Cs2 O2 S2 W1 (C2/c)
functional: HSE06 hybrid DFT
average distance from W to its 2 nearest neighbors: 1.750 Å